Simulation summary

crystal & symmetry & case & method & result \\
\hline
Ta1 W5 & Cmmm & - & r²SCAN & longest distance from Ta to its first shell of neighbours 2.771 Å \\
Rh2 Ta1 & Cmmm & - & r²SCAN & longest distance from Ta to its first shell of neighbours 3.020 Å \\
Mo1 Ta1 W2 & Immm & under 4 GPa pressure & r²SCAN & longest distance from Ta to its first shell of neighbours 2.790 Å; change in volume -1.374 % \\
Pd2 Ta1 & Immm & -0.75% uniaxial strain parallel to [001] & r²SCAN & longest distance from Ta to its first shell of neighbours 2.874 Å; mean transverse strain 0.232 % \\
O5 Ta2 & Cmmm & - & PBEsol & longest distance from Ta to its first shell of neighbours 2.196 Å \\
TaNbW2Mo8 & P-1 & +2.4% biaxial strain in the (100) plane & r²SCAN & longest distance from Ta to its first shell of neighbours 2.844 Å; strain normal to the (100) plane -2.135 % \\
Ta1 Ti2 W5 & C2/m & biaxially strained by +3% in the (001) plane & r²SCAN & longest distance from Ta to its first shell of neighbours 2.846 Å; strain normal to the (001) plane -3.094 % \\